[DFT-PBEsol] monoclinic Bi2InTe3SeCl (Cm): shear modulus (Hill average) = 11.81 GPa, Young's modulus (Hill average) = 30.47 GPa, highest zone-centre vibration of the computed cell = 180.3 cm⁻¹, Poisson's ratio (Hill average) = 0.290, longitudinal speed of sound in a polycrystal = 2.377 km/s, transverse speed of sound in a polycrystal = 1.292 km/s
[DFT-PBEsol] orthorhombic AlBNAs (Pmm2): transverse speed of sound in a polycrystal = 3.843 km/s, elastic Debye temperature = 556.7 K
[HSE06+BSE] rock-salt CaO (Fm-3m): refractive index at 589 nm with excitons = 2.055 [observed: refractive index = 1.84 (NaCl type, average over various wavelengths)]
[DFT (r2SCAN)] Al5P3As2 (Imm2), at 4 GPa (remark: without LO-TO splitting): highest zone-center phonon = 469 cm-1
[MACE-MPA-0 (machine-learned potential)] tetragonal CaFeMnP2 (I-4m2) (remark: doubtful: it relaxed to a cell whose proportions differ from the given one's by over 8%): lowest optical phonon at the zone centre (negative if imaginary) = 168.2 cm⁻¹
[vdW-DF-cx] cubic CoMn (Pm-3m): magnetic moment = 2.00 μB/atom
[PET-OMat-S (machine-learned potential)] tetragonal Cu2AuSbSe4 (I-42m): elastic constant C44 = 23.97 GPa, highest zone-centre vibration of the computed cell = 192.8 cm⁻¹, Poisson's ratio (Hill average) = 0.369, longitudinal speed of sound in a polycrystal = 3.564 km/s, transverse speed of sound in a polycrystal = 1.623 km/s, elastic Debye temperature = 187.1 K
[HSE06+D3(BJ)] orthorhombic YInS3 (Cmc2_1): calculated smallest direct gap = 2.822 eV, hole mass (harmonic mean over directions) = 0.563 m_e, shear modulus (Hill average) = 18.32 GPa, Young's modulus (Hill average) = 48.04 GPa, Poisson's ratio (Hill average) = 0.311
[DFT (r2SCAN)] magnetite (Fe3O4), +3% strain along [001], no Poisson relaxation: calculated band gap = 0.00 eV
[DFT (r2SCAN)] triclinic MnCr2S4 (P-1) (remark: doubtful): formation energy = -1.10 eV/atom
[AM05] tetragonal InSn3 (I4/mmm): mean Fermi velocity = 12.72 10⁵ m/s, Drude plasma energy (mean over directions) = 9.959 eV, Drude plasma energy (in the basal plane) = 9.634 eV, Drude plasma energy (along c) = 10.58 eV, resistivity times mean free path, ρλ (mean over directions) = 7.261 10⁻¹⁶ Ω m², resistivity times mean free path, ρλ (in the basal plane) = 7.757 10⁻¹⁶ Ω m²
[r²SCAN+D3(BJ)] trigonal SrMg7O8 (P3m1): lowest optical phonon at the zone centre (negative if imaginary) = 106.1 cm⁻¹, mean electronic relative permittivity = 2.938, long-wavelength refractive index (mean over directions) = 1.714, birefringence (extraordinary less ordinary index) = 0.003
[DFT (r2SCAN)] cubic perovskite BaZrO3: mean electronic relative permittivity = 4.483, long-wavelength refractive index (mean over directions) = 2.117, birefringence (extraordinary less ordinary index) = 0.000 [observed: electronic permittivity = 4]
[DFT-PBEsol] tetragonal Mg2Y6Ga3Si (I4mm): density of states within about 0.4 eV of the Fermi level = 0.672 states/eV per atom, shear modulus (Hill average) = 28.68 GPa, Young's modulus (Hill average) = 74.31 GPa, highest zone-centre vibration of the computed cell = 235.8 cm⁻¹, energy of mixing from MgY3Ga2 and MgY3Si2 in the P4/mmm structure = -2.469 meV/atom, Poisson's ratio (Hill average) = 0.295
[GW (G₀W₀@r²SCAN)] Al2PSb (R3m), at 4 GPa: calculated smallest direct gap = 1.429 eV
[DFT-PBEsol] YOH (R-3m): volume = 12.4 Å³/atom